wurtzite SiGe, (10-10) face, 10.2 Å thick hydrogen-passivated film; HSE06@PBE; electron affinity: 3.31 eV